atomic O adsorbed on TiN(111), with a full layer of F in the places of the next N (surface coverage 1.08 /nm²) was studied in r²SCAN+rVV10 (remark: not checked against measurements; an idealized termination; a bond of the surface opens), where its adsorption energy (negative if bound) equals -6.18 eV and its adsorption energy (against half a free O2 molecule) equals -3.35 eV. Within ωB97X-D3(BJ), gaseous Fe(allyl)2 (name: bis(allyl)iron) is found to have a Hirshfeld charge on the Fe atom of 0.22 e, a Hirshfeld charge on each allyl ligand of -0.11 e, a Hirshfeld spin population on the Fe atom of 2.13 and a Hirshfeld spin population on each allyl ligand of -0.07. Within r²SCAN, an oxygen-site vacancy in InGaZnO₄ (indium gallium zinc oxide) (P2/m) (Ga/Zn row ordering, q = +2, O site with d(Ga–O) = 1.94 Å (×1) and d(In–O) = 2.21–2.23 Å (×3)) (remark: such values missed their lab check) is found to have an initial-state O 1s binding-energy shift from the perfect crystal (one atom 2.3 Å from the defect's centre) of 0.80 eV, an initial-state O 1s binding-energy shift from the perfect crystal (mean over 2 atoms 2.7 Å from the defect's centre, the 3rd highest in value of 3 sorts there) of 0.76 eV, an initial-state O 1s binding-energy shift from the perfect crystal (one atom 2.7 Å from the defect's centre, the 2nd highest in value of 3 sorts there) of 0.94 eV, an initial-state O 1s binding-energy shift from the perfect crystal (one atom 2.7 Å from the defect's centre, the highest in value of 3 sorts there) of 1.00 eV, an initial-state O 1s binding-energy shift from the perfect crystal (one atom 2.9 Å from the defect's centre) of 0.89 eV and an initial-state O 1s binding-energy shift from the perfect crystal (mean over 2 atoms 3.3 Å from the defect's centre, the lower in value of 2 sorts there) of 0.56 eV. The reaction O-H* + AlMe2(OiPr) → O-AlMe2* + iPrOH (AlMe2(OiPr) = isopropoxodimethylaluminium) on methylated amorphous SiO2 (a model of SiOCH), with 2.8 Si-CH3 and 1.4 OH per nm² (1.45 nm² cell) was studied in ωB97M-V//r²SCAN+rVV10 (remark: not checked against measurements; one patch of a glass that a learned potential made; the slab may have a lower form), where its reaction energy (from the separated reactants to the adsorbed products) equals -2.05 eV, its reaction energy (from the separated reactants to the separated products) equals -0.59 eV and its desorption energy of the gaseous product equals 1.46 eV. Within r²SCAN+rVV10, layered hexagonal AlN doped with 16.7 cat% Lu, held flat (epitaxially strained to the (0001) plane of the wurtzite phase at 0% biaxial strain, single Al₄₀Lu₈N₄₈ SQS) (remark: not checked against measurements) is found to have an energy relative to the wurtzite film of 381.4 meV per formula unit. Within ωB97X-D3(BJ), the reactant complex (RC) of the protolysis MoF₅(g) + HI(g) → MoF₄I(g) + HF(g) (2S+1 = 2) is found to have a H-F distance (bond that the reaction forms) of 2.80 Å and a H-F Mayer bond order (bond that the reaction forms) of 0.00. a single rhodium adatom on a bare InP(110) surface was studied in GGA-PBEsol (remark: the same calculation in r2SCAN+rVV10 missed its lab check on metal adatoms; it lies within the top layers, so is no ordinary adatom), where its adsorption energy from the free atom (negative if bound) equals -5.333 eV. Within PBEsol ΔSCF on r²SCAN+rVV10 geometries, a C atom (in C3H9Si; bonded to 3 H and Si; one of 3 alike) of the adsorbed product of the step SiMe3(NMe2) → SiMe3* + NMe2* on bare β-Ga2O3(010) (coverage 0.73 per nm²) (remark: its lab check passed, but had no case like this; the surface is metastable, as it has a lower form; the product may have lower forms) is found to have a core-level C 1s binding energy (from the vacuum level of the adsorbate-free surface, calibrated to one measured line) of 289.92 eV. The impurity-diffusion jump of one rhenium atom into a neighboring ruthenium vacancy in Ru (elemental ruthenium) (P6₃/mmc) (jump vector (1, 1, 0) in fractional coordinates, jump length 2.7 Å) was studied in r²SCAN (remark: not checked against measurements), where its energy barrier equals 2.55 eV. Within r²SCAN+rVV10, a tin-on-indium substitution in In₃AlAs₄ (indium aluminum arsenide) (P-43m) (ordered alloy) is found to have a Bader charge of the Sn atom (defect charge +1) of 0.86 e. [Ga(C₂H₃O₂)₂(H₂O)₄]⁺ dissolved in water (octahedral, singlet, ligand bound by 2 carboxyl O; ligand, in any protonation state: acetate) was studied in B3LYP-D4/C-PCM with no outer waters, where its highest harmonic wavenumber equals 3797 cm-1. SiBrCl₃* → SiCl₃* + Br* on the Si-terminated Mo₃Si(110) surface was studied in harmonic transition-state theory on RPBE//rev-vdW-DF2 (remark: DFT didn't follow the whole path), where its log10 of the backward rate constant in s⁻¹ (300 °C, per site at unit coverages) equals -0.6 and its log10 of the reaction probability per collision from the gas (300 °C) equals -11.4. the reaction SiClI3* → SiClI2* + I* on Si-terminated tetragonal MoSi2(112) was studied in harmonic transition-state theory on optB88-vdW//rev-vdW-DF2 (remark: the same calculation in rev-vdW-DF2 missed its lab check on barriers; the saddle is mainly another motion than the bond's breaking; further bonds break past the saddle), where its log10 of the backward rate constant in s⁻¹ (300 °C, per site at unit coverages) equals 9.5 and its log10 of the reaction probability per collision from the gas (300 °C) equals 0.0. the reaction CH₃N(CH₂)CHCHN(CH₃)CH₃(a) → CH₃N(CH₂)CHCHN(CH₂)CH₃(a) + H(a) on δ-Ni₂Si(100), Ni termination, b < a < c axis convention was studied in harmonic transition-state theory on rev-vdW-DF2 (remark: this method missed its lab check on barriers), where its log10 of the forward rate constant in s⁻¹ (200 °C) equals 7.4, its log10 of the forward rate constant in s⁻¹ (300 °C) equals 8.4, its log10 of the forward rate constant in s⁻¹ (400 °C) equals 9.0 and its log10 of the backward rate constant in s⁻¹ (300 °C, per site at unit coverages) equals 8.3. Within PBEsol ΔSCF on r²SCAN+rVV10 geometries, an F atom (bonded to Si of the surface; F-surface Si 1.61 Å) of reacted XeF2 (split into Xe (with no bond to the surface) and 2 × F (on Si)) on non-crystalline Si₃N₄ functionalized with NH₂ at 4.3 groups/nm² and NH at 4.3 groups/nm² (at a coverage of 0.86/nm²) (remark: its lab check passed, but had no case like this; one small patch, and a learned potential made the glass; the surface is metastable, as it has a lower form; other products may be lower) is found to have a core-level F 1s binding energy (from the vacuum level of the adsorbate-free surface, calibrated to one measured line) of 690.30 eV. The ligand transfer F* + AlCl(CH3)2 → Cl* + AlF(CH3)2, which hands Cl to a top Ga atom (originally bonded to 5 F) on GaF3(01-12) at its fivefold site (2.01 nm² cell) was studied in HSE06-D3(BJ)//r²SCAN+rVV10 (remark: r2SCAN+rVV10 missed its lab check on barriers; no saddle was found; the ligand ends on another atom), where its activation barrier (from the adsorbed state) equals 1.75 eV. the reaction Mo(CH2CHCH2)Cp(CO)2* → MoCp(CO)2* + CH2CHCH2* on Mo(110) precovered with 4.6 H per nm² (surface cell area 1.75 nm²) was studied in harmonic transition-state theory on rev-vdW-DF2 (remark: this method missed its lab check on clean surfaces' barriers; a bond is so stretched that an adsorbate may be little more than its pieces; an adsorbed state may be short-lived; only an estimate, as no saddle converged; may be too fast, as any rise to the separated fragments isn't counted), where its log10 of the forward rate constant in s⁻¹ (200 °C) equals 11.1, its log10 of the forward rate constant in s⁻¹ (300 °C) equals 11.3 and its log10 of the forward rate constant in s⁻¹ (400 °C) equals 11.5. Within r²SCAN, a Ga atom (bonded to 4 O; 3.37 Å from the defect) at an O vacancy holding one H (charge -1; as H on metal; the missing O was bonded to 1 In, 1 Ga and 2 Zn; nearest metals Ga at 1.5 Å, Zn at 1.9 Å, Zn at 2.6 Å, In at 2.7 Å and Ga at 3.6 Å) in amorphous In-Ga-Zn oxide (In:Ga:Zn = 1:3:2) (remark: such values missed their lab check; a learned potential made the glass; it may ionize in a larger cell; metals trap two of the electrons, and in HSE06 such forms are almost never as stable as charge +1) is found to have a quadrupole coupling C_Q of ⁷¹Ga of 19.3 MHz and a field-gradient asymmetry η of 0.54. the reaction chain-C6* → CCCCC* + C* on Co/Si-terminated CoSi(100) (chain-C6: a chain of bare carbon atoms) was studied in harmonic transition-state theory on optB88-vdW//rev-vdW-DF2 (remark: the same calculation in rev-vdW-DF2 missed its lab check on barriers; the barrier may be far too high, as the path may not begin at the reactant's lowest pose), where its log10 of the forward rate constant in s⁻¹ (200 °C) equals -5.6, its log10 of the forward rate constant in s⁻¹ (300 °C) equals -2.5 and its log10 of the forward rate constant in s⁻¹ (400 °C) equals -0.3. Within ωB97M-V//ωB97X-D3(BJ), the CF₃⁻ + B(CF₃) fragmentation channel of gas-phase B(CF₃)₂⁻ (remark: not checked against measurements; a ground state's spin is unsure) is found to have a dissociation energy at 0 K of 3.51 eV. The reaction SiCl2(g) + Cl* → SiCl3* (insertion in a surface bond) at a surface Si atom on Si(001)-(2×1)-Cl surface, one Ge atom located just below the surface reaction site (2.36 nm² surface cell) was studied in transition-state theory on HSE06-D3(BJ)//r²SCAN+rVV10 (remark: not checked against measurements), where its log10 of the rate of crossing the barrier in s⁻¹ (from the gas at 1 Torr, per free site, 400 °C) equals 0.9, its log10 of the rate of crossing the barrier in s⁻¹ (from the gas at 1 Torr, per free site, 600 °C) equals 1.0, its log10 of the rate of crossing the barrier in s⁻¹ (from the gas at 1 Torr, per free site, 800 °C) equals 1.1, its log10 of the rate of crossing the barrier in s⁻¹ (from the gas at 1 Torr, per free site, 1000 °C) equals 1.2, its log10 of the rate constant of crossing the barrier in s⁻¹ (from the adsorbed state, 400 °C) equals 9.1 and its log10 of the rate constant of crossing the barrier in s⁻¹ (from the adsorbed state, 600 °C) equals 9.6. single W atom on free-standing monolayer 1H-MoSe₂ with a V_MoSe6 vacancy complex (one Mo and its six Se neighbours missing) (as adsorbed, periodic sheet model with 74 atoms) was studied in r²SCAN+rVV10, where its highest filled level relative to the vacuum (on the atom's side) equals -5.37 eV and its lowest empty level relative to the vacuum (on the atom's side) equals -4.71 eV. XeF₂ on the fluorinated (001) surface of monoclinic HfO₂ carrying 7.6 bridging F atoms per nm² (molecular adsorbate, areal density 0.95 nm⁻²) was studied in r²SCAN+rVV10 (remark: one of several forms of this termination; the surface is metastable, as it has a lower form; at best metastable, as a reacted form is lower in r2SCAN+rVV10), where its deformation energy of the surface equals 0.20 eV, its deformation energy of the adsorbate equals 0.09 eV, its interaction energy of the deformed adsorbate and surface equals -1.36 eV, its nonlocal dispersion term of the adsorption energy equals -0.25 eV, its zero-point energy change on adsorption equals 0.02 eV and its highest harmonic wavenumber of the adsorbate equals 562 cm-1. Within HSE, Mo on Ge's site in rutile GeO2 (P42/mnm) (remark: less sure for a partly filled d or f shell; the host's gap may be too narrow) is found to have a transition level above valence band (+2/+1) of 0.74 eV, a transition level below conduction band (+2/+1) of 3.06 eV, a transition level above valence band (+1/0) of 2.45 eV and a transition level below conduction band (+1/0) of 1.35 eV. the process H₂O₂ + GeH₂(SiH₃)₂ → H₂O + GeH₂(SiH₃)(OSiH₃) in the aqueous phase (in pure water, 1 M undissociated molecules, continuum solvation only) was studied in PBE0-D3(BJ)/SMD//B3LYP-D4 (remark: checked against only a few measurements), where its Gibbs energy of reaction at 25 °C equals -397.1 kJ/mol. Zn substituting for Rh at the (111) coherent twin boundary in Rh (elemental rhodium) (Fm-3m) was studied in r²SCAN (remark: this method missed its lab check), where its change in the fault energy per 1% of sites (estimated for a dilute random solution) equals -4.4 mJ/m². Within r²SCAN, polar orthorhombic Hf₀.₅Zr₀.₅O₂ (space group Pca2_1) with 3.12% of the cations replaced by Ga and 3.12% by Ta (stress-free, one Hf₁₅Zr₁₅GaTaO₆₄ SQS, homogeneous ferroelectric reversal, oxygen shifting across the cation planes via the Pbcm phase) (remark: the same calculation in r2SCAN+rVV10 missed its lab check; real films switch at far lower fields) is found to have an intrinsic coercive field from the path's steepest slope (forward) of 15.3 MV/cm and an intrinsic coercive field from the path's steepest slope (backward) of 15.0 MV/cm. gas-phase OH⁺ formation via e⁻ + RhCl₂(OH) → RhCl₂ + OH⁺ + 2e⁻ was studied in ωB97M-V//ωB97X-D3(BJ) (remark: not checked against measurements; a ground state's spin is unsure), where its thermochemical threshold energy at 0 K equals 15.07 eV. the gas-phase dissociative ionization e⁻ + BBr3(py) → BBr3⁺ + pyridine + 2 e⁻ (py: pyridine) was studied in ωB97M-V//ωB97X-D3(BJ) (remark: not checked against measurements), where its thermochemical threshold energy at 0 K equals 11.62 eV. Within HSE, a defect pair of hydrogen at an interstitial site and hydrogen at an interstitial site in HfZrO₄ (hafnium zirconate) (Pc) (polar orthorhombic phase, Hf and Zr in alternate (001) planes, charge -1, spin 1/2, about C1 symmetry, nucleus: Zr with 7 O at 2.06 to 2.33 Å and 1 H at 2.22 Å, 3.71 Å from the atom with the most spin) (remark: this charge is never the stable one) is found to have a net spin on the atom (in its Voronoi cell) of 0.150 electrons, a net s spin on the atom (in its PAW sphere) of 0.016 electrons, a net p spin on the atom (in its PAW sphere) of 0.001 electrons, a net d spin on the atom (in its PAW sphere) of 0.125 electrons and a net f spin on the atom (in its PAW sphere) of 0.001 electrons. w-GaN:Y with Y at 16.7% of cation sites ((0001) epitaxial film, biaxial strain of 0%, alloy modelled by one Ga₄₀Y₈N₄₈ SQS, spatially uniform P reversal passing through hexagonal BN-like layers) was studied in r²SCAN+rVV10, where its spontaneous polarization (half the charge switched along c) equals 120.7 μC/cm², its mean travel of the anions relative to the cations equals 1.236 Å and its effective charge of an anion over its travel equals -2.99 e. Within LDA on r²SCAN+rVV10 geometries, the 180° domain wall on the (10-10) plane in wurtzite Al₀.₅₇₄Zn₀.₂₁₃Ti₀.₂₁₃N (zigzag inversion domain boundary (IDB*), single random configuration of 216 sites) (remark: not checked against measurements; the path didn't fully converge) is found to have a mean barrier for the wall to move one step, held flat of 306 mJ/m².